{"formula": "BrClHRb", "sg": "Cm, #8", "xc": "r²SCAN+rVV10 shifted to the HSE06 gap", "n(589 nm) at 32° from c": 1.53, "n_b(589 nm)": 1.54, "refractive index at 589 nm in a direction 47° from the a axis": 1.72}
{"formula": "scandium zirconium antimonide (ScZr2Sb2)", "sg": "P4/mbm, #127", "xc": "DFT (r2SCAN)", "interband ε_2 averaged over 800–2500 nm": 32}
{"formula": "Li4Fe3TeO12", "sg": "P2", "xc": "r²SCAN+U", "effective mass of electrons at an angle of 19° to the normal of the ab plane [m0]": 3.8, "electron effective mass at 19° from the a axis [m0]": 24}
{"formula": "potassium scandium indium sulfide (KSc2InS4)", "sg": "P-6m2, #187", "xc": "DFT (r2SCAN)", "Sc–S nearest-neighbor distance [Å]": 2.60, "K–S nearest-neighbor distance [Å]": 3.13, "In–S nearest-neighbor distance [Å]": 3.15}
{"formula": "Ac-Ni-Ga compound AcNiGa2", "sg": "Cmmm, #65", "xc": "DFT (r2SCAN)", "per-atom electron population of the occupied Ac(6d) states": 2.2, "occupied Ac 6d band center relative to the Fermi level [eV]": -2.58, "per-atom electron population of the occupied Ac(5f) states": 0.4, "occupied Ac 5f band center relative to the Fermi level [eV]": -2.65, "per-atom electron population of the occupied Ni(3d) states": 8.8, "occupied Ni 3d band center relative to the Fermi level [eV]": -1.89}
{"formula": "bismuth mercury indium sulfide (BiHgInS4)", "sg": "Imma, #74", "xc": "r²SCAN+rVV10", "Hg–S nearest-neighbor distance [Å]": 2.57, "In–S nearest-neighbor distance [Å]": 2.62, "Bi–S nearest-neighbor distance [Å]": 2.78}
{"formula": "copper manganese telluride (Cu2MnTe4)", "sg": "Imma, #74", "xc": "DFT (r2SCAN)", "orbital-resolved DOS at E_F for Cu 3d (eV⁻¹ per Cu atom)": 0.32, "orbital-resolved DOS at E_F for Mn 3d (eV⁻¹ per Mn atom)": 0.40, "orbital-resolved DOS at E_F for Te 5s (eV⁻¹ per Te atom)": 0.019, "orbital-resolved DOS at E_F for Te 5p (eV⁻¹ per Te atom)": 0.76}
{"formula": "hexagonal rhenium diboride", "sg": "P63/mmc, #194", "xc": "DFT (r2SCAN)", "DOS at the Fermi level [per eV per atom]": 0.20}